When HfMnPt2 in P4/mmm, No. 123 is calculated with r²SCAN, the Vzz(Hf) is -6.48 ×10²¹ V/m², the magnitude of e²qQ/h at the Hf site is 528 MHz, the highest zero-field quadrupole resonance frequency of the Hf nuclei is 113 MHz and the Vzz(Mn) is -0.05 ×10²¹ V/m². We ran r²SCAN on Sr2Pd4AuAs3 in P-4m2 and found that its magnitude of e²qQ/h at the Au site is 140 MHz and its highest zero-field quadrupole resonance frequency of the Au nuclei is 70.2 MHz. We ran r2SCAN with spin–orbit coupling on NiPd in R-3m, No. 166 and found that its orbital contribution to the Pd magnetic moment with spins oriented along the a axis is 0.021 μB. When HfRh3B in Pm-3m, No. 221 is calculated with HSE06 with spin–orbit coupling, the undoped electrical conductivity over relaxation time at 300 K is 0.67 ×10¹⁸ per Ω m s, the undoped electrical conductivity over relaxation time at 600 K is 4.1 ×10¹⁸ per Ω m s and the undoped electrical conductivity over relaxation time at 900 K is 9.1 ×10¹⁸ per Ω m s. We ran r2SCAN+rVV10 on BaHgSn2Br8 in P-1 and found that its magnitude of e²qQ/h at the Hg site is 361 MHz and its highest zero-field quadrupole resonance frequency of the Hg nuclei is 184 MHz. We ran r²SCAN on In2(CN2)3 in R-3c (at 300 K) and found that its four-phonon share of heat-carrying phonon scattering in per cent is 6 and its percentage contribution of tunneling to thermal conductivity is 6. When chalcopyrite CuAlSe2 (r2SCAN-optimized structure) is calculated with G0W0 from HSE06, the computed smallest valence-to-conduction band separation at the same k-point is 2.77 eV. Experiment gives CuAlSe2 (I-42d) a band gap of 2.7 eV. When Nb_Zr in Sr2ZrO4 in Pbam, No. 55 (growth conditions most conducive to defect formation) is calculated with r2SCAN with HSE06 band edges, the defect formation energy ΔHD,q (q = +1, EF = EV) is -3.54 eV, the defect formation energy ΔHD,q (q = 0, EF = EV) is 0.51 eV and the defect formation energy ΔHD,q (q = -1, EF = EV) is 5.43 eV. When the Mössbauer signal from 193Ir nuclei in NaIrAs in P4/nmm, No. 129 is calculated with r²SCAN, the quadrupolar splitting for Ir is 0.78 mm/s, the Vzz(Ir) is 5.03 ×10²¹ V/m² and the Ir-site field-gradient asymmetry parameter is 0.00. When Ni2MnSnO6 in R3, No. 146 is calculated with r²SCAN, the magnetic Curie temperature is 111 K, the magnetic transition temperature (MFA) is 175 K, the Curie-Weiss temperature θCW is -166 K and the spin wave (SW) bandwidth WSW is 61 meV. We ran r²SCAN on Rb2BiF6 in P21/c, No. 14 and found that its E_f is -2.61 eV atom⁻¹. We ran HSE on interstitial H in La3Cu3Bi4 in I-43d (remark: further charges may be stable) and found that its transition level ε(+1/−1) measured from the VBM is 0.44 eV and its transition level ε(+1/−1) measured down from the CBM is 0.10 eV.